Simulation summary

As₃Ga₃In₂P₂ (#8) / LAK / hole effective mass (harmonic mean over directions) 0.194 m_0
RbCl (R-3m), S substituting for Cl, under +1% of biaxial strain in the (111) plane, 1 in 16 / PBE+D3(BJ) (remark: doubtful: it includes the strain energy of another functional's geometry) / energy of substitution 3.44 eV
MnS₂Zn (#123) / PBEsol (remark: doubtful: it includes the strain energy of another functional's geometry) / mixing energy relative to MnS and ZnS in the Fm3̄m structure -6.897 meV per atom
zinc-blende GeSn / PET-OMat-S (machine-learned potential) / polycrystalline longitudinal sound velocity 3.868 km s⁻¹ / polycrystalline transverse sound velocity 2.256 km s⁻¹ / Debye temperature from elastic constants 239.8 K
O₈Ti₃Zn₂(0001) surface (#166), 14.1 Å film / LDA / conduction band minimum below the vacuum level 4.77 eV
GeO₄Sn, (100)-oriented slab, about 10 Å thick ({110} on the underlying tetragonal axes), with Te for the outermost O / LDA / work function φ 4.89 eV
Sn2GeSi (R3m), (11-20) surface, 8.6 Å film, hydrogen-capped / PBEsol / surface formation energy with respect to the bulk and H₂ molecules 0.372 J m⁻²
AlTaTe₄ (#10) / LDA (remark: doubtful: the k-mesh, or the interpolation on it, may be too coarse) / N(E) within ~0.2 eV of EF 0.339 states/eV per atom
AlAs₂In₂N (#44) / PBEsol / N(E) within ~0.2 eV of EF 0.090 states/eV per atom
TaNb2CN2 (Imm2) / PET-MAD-S 1.6 (machine-learned potential) / ΔEf -1.03 eV per atom
MoPt2-type Pt₂V(001) surface, 12.6 Å film / PBE / surface formation energy 2.19 J m⁻²
Al₅GaN₆ (#157) / HSE06@PBE / calculated minimum vertical band gap 5.135 eV
platinum digermanide(010) surface (#58), 6.3 Å film / PBE / mean NN distance 2.500 angstrom / slab thickness d between the centres of the outermost atoms 4.665 angstrom / minimum nearest-neighbour distance 2.493 angstrom
YBiTe3 (R3m), sheet, 1 layer / PBE+D3(BJ) / mean NN distance 3.042 angstrom / vertical height h between the lowest and highest atoms 7.376 angstrom / a-axis lattice constant 4.343 angstrom
Al₂Ga₄S₃Se₃ (#8) / PBEsol+D3(BJ) / hole effective mass (harmonic mean over directions) 0.427 m_0
AuPdSn₂(112̄0) surface (#164), 6.3 Å film / PBE / mean NN distance 2.726 angstrom / slab thickness d between the centres of the outermost atoms 4.114 angstrom / minimum nearest-neighbour distance 2.669 angstrom